orthorhombic Br1 F1 N2 Ti2 [Pmm2] was studied in PBE+D3(BJ), where its lowest zone-center optical phonon frequency (negative if imaginary) equals -132.4 1/cm.